DFT results

crystal, symmetry, system, functional, remark, formation enthalpy [eV]
FeCoSn4, "I422, #97", "neutral Co vacancy defect, 24-atom simulation cell, with respect to the elemental phases", DFT-PBEsol, -, 0.50
TiSn2Pt2Se10, -, "neutral Se vacancy defect (next to 1 Pt and 2 Sn) in a sheet, 30-atom simulation cell, with respect to the elemental phases", DFT-r2SCAN, -, 1.84
BaCa3Se4, P63/mmc, "neutral Ca interstitial, 48-atom cell, from the pure elements", SevenNet-l3i5 (machine-learned potential), -, 1.85
PNO, I212121, "neutral P vacancy, 48-atom cell, from the pure elements", DFT-PBEsol, -, 8.40
NiAg5Cu6Sn4, "Pm, #6", "neutral Ag-on-Cu antisite (next to 2 Ag, 4 Cu, 2 Ni and 4 Sn), 32-atom simulation cell, with respect to the elemental phases", DFT-HSE06, doubtful: it includes the strain energy of another functional's geometry, 0.40
SrIr2Si2, "I4/mmm, #139", "neutral Si-on-Ir antisite, 45-atom simulation cell, with respect to the elemental phases", PET-OMat-S (machine-learned potential), -, 2.34
Pd4Ni2Ge2Si, "Amm2, #38", "neutral Si vacancy defect, 36-atom simulation cell, with respect to the elemental phases", PET-OMat-S (machine-learned potential), -, 2.97
NbRhPtZn, I-4m2, "neutral H interstitial, 32-atom cell, from the pure elements", MS1, doubtful: it includes the strain energy of another functional's geometry, 0.75
InAl3B2P6, P1, "neutral P vacancy (site 1 of 6), 24-atom cell, from the pure elements", DFT-PBEsol, -, 3.34
MgTi2Pt2CuZn2, "P-4m2, #115", "neutral Cu-on-Ti antisite, 32-atom simulation cell, with respect to the elemental phases", BEEF-vdW, doubtful: it includes the strain energy of another functional's geometry, 0.92
KNaPdS2, "Cmc21, #36", "neutral native K interstitial, 50-atom simulation cell, with respect to the elemental phases", DFT-HSE06, doubtful: it includes the strain energy of another functional's geometry, 1.19
PdNi5PtGe4, P3m1, "neutral Pt-on-Ge antisite (7-fold site), 33-atom cell, from the pure elements", DFT-HSE06, doubtful: it includes the strain energy of another functional's geometry, 1.73
Hf3Zr3AlBi2, "P-62m, #189", "neutral Al-on-Bi antisite, 27-atom simulation cell, with respect to the elemental phases", MACE-MPA-0 (machine-learned potential), -, 0.13
YPtAu2, I-4m2, "neutral Y-on-Au antisite (site 2 of 2), 36-atom cell, from the pure elements", PET-OMat-S (machine-learned potential), -, -0.32
Hf3TiIr12, "P4/mmm, #123", "neutral Hf vacancy defect (site 2 of 2), 32-atom simulation cell, with respect to the elemental phases", DFT-PBEsol, -, 6.27
Mn4AlGe, "Pmc21, #26", "neutral Mn-on-Al antisite, 24-atom simulation cell, with respect to the elemental phases", DFT-r2SCAN, -, 1.32
GaAlAsSb, "P1, #1", "neutral As vacancy defect (site 2 of 3), 36-atom simulation cell, with respect to the elemental phases", vdW-DF2, doubtful: it includes the strain energy of another functional's geometry, 2.56
SrFeO2Cl, "C2/m, #12", "neutral O vacancy defect (3-fold site), 30-atom simulation cell, with respect to the elemental phases", r²SCAN+rVV10, not the ground state; doubtful: it includes the strain energy of another functional's geometry, 3.64
lanthanum dititanate, "C2/m, #12", "neutral O vacancy defect (site 1 of 3), 33-atom simulation cell, with respect to the elemental phases", DFT (LDA), doubtful: it includes the strain energy of another functional's geometry, 6.40
HfZr3V2N6, P-1, "neutral Zr vacancy (site 2 of 2), 24-atom cell, from the pure elements", DFT-r2SCAN, -, 1.65
GaAlBP3, "P3m1, #156", "neutral P vacancy defect (site 1 of 6), 48-atom simulation cell, with respect to the elemental phases", SevenNet-l3i5+D3(BJ) (machine-learned potential), -, 2.85
InAlO2, "R-3m, #166", "neutral native O interstitial, 28-atom simulation cell, with respect to the elemental phases", DFT-HSE06, doubtful: it includes the strain energy of another functional's geometry, 0.06
Mn2Cr3FeO8, R-3m, "neutral Mn vacancy, 28-atom cell, from the pure elements", vdW-DF-cx, doubtful: it includes the strain energy of another functional's geometry, 2.52
Sc4SnC2Sb, "P-6m2, #187", "neutral Sc vacancy defect (site 1 of 2), 32-atom simulation cell, with respect to the elemental phases", SOGGA11, doubtful, 5.40
SnSi2Ge3, "P-4m2, #115", "neutral Si vacancy defect (site 1 of 2), 24-atom simulation cell, with respect to the elemental phases", SevenNet-l3i5 (machine-learned potential), -, 1.98
MgVO2, C2/m, "neutral V vacancy, 32-atom cell, from the pure elements", DFT-r2SCAN, -, 0.47
Sc3Co2Ga, "P4/mmm, #123", "neutral Sc vacancy defect (13-fold site), 24-atom simulation cell, with respect to the elemental phases", DFT-r2SCAN, doubtful, 3.25
Sr2NiCu3Si2, "P3m1, #156", "neutral Si-on-Cu antisite (site 2 of 3), 32-atom simulation cell, with respect to the elemental phases", DFT-r2SCAN, -, -0.30
Zr4As3, "I-43d, #220", "neutral Zr vacancy defect, Zr-rich environment, 28 atoms per supercell", DFT-HSE06, doubtful: it includes the strain energy of another functional's geometry, 1.70
TlIn4I5, Immm, "neutral In vacancy (site 2 of 2), 30-atom cell, from the pure elements", DFT-HSE06, doubtful: it includes the strain energy of another functional's geometry, 0.89
Sc4Ga2CN, "P-3m1, #164", "neutral N-on-Sc antisite (next to 3 C), 32-atom simulation cell, with respect to the elemental phases", DFT-PBEsol, -, 5.16
Ba2InGa3Ge4, "P-4m2, #115", "neutral Ga vacancy defect (5-fold site), 30-atom simulation cell, with respect to the elemental phases", DFT-HSE06, doubtful: it includes the strain energy of another functional's geometry, 0.99